| Crystal | Case | Functional | Remark | ΔE_seg for the lowest-energy segregation site, bulk CoSi2 substitutional reference (negative = attractive) [eV] |
|---|---|---|---|---|
| Cu_Si at the Σ11 (113)[1-10] symmetric tilt grain boundary in CaF2-type CoSi2 | solute concentration at the boundary of 1 atom/0.94 nm² | r2SCAN meta-GGA | not checked against measurements | -1.27 |